{"compound": "Rh4BiP3S4", "space_group": "R3", "system": "P1 order with 50% unlike pairs", "method": "GGA-PBEsol", "volume per atom [Å³ per atom]": 16.0}
{"compound": "BaCuO2", "space_group": "Cmmm, no. 65", "system": "+1.6% [010] uniaxial strain", "method": "GGA-PBEsol", "volume per atom [Å³ per atom]": 15.0}
{"compound": "LiAsO2", "space_group": "P4/nmm", "method": "mBEEF", "volume per atom [Å³ per atom]": 11.4}
{"compound": "Ca3BeGe6", "space_group": "Pm, no. 6", "method": "GGA-PBEsol", "volume per atom [Å³ per atom]": 22.1}
{"compound": "Rb2Na2Pb4SbAs3", "space_group": "Cm", "system": "+2% biaxial strain in the (001) plane", "method": "HSE06", "volume per atom [Å³ per atom]": 34.4}
{"compound": "ordered Sn0.75Ge0.25", "space_group": "I-42d, no. 122", "method": "MACE-MPA-0 (machine-learned potential)", "volume per atom [Å³ per atom]": 26.0}
{"compound": "V2Au", "space_group": "C2/m", "system": "+0.5% biaxial strain in the (100) plane", "method": "HISS", "volume per atom [Å³ per atom]": 14.5}
{"compound": "Sn5Pb3Si2", "space_group": "Imm2, no. 44", "method": "PET-MAD-S 1.6 (machine-learned potential)", "volume per atom [Å³ per atom]": 33.8}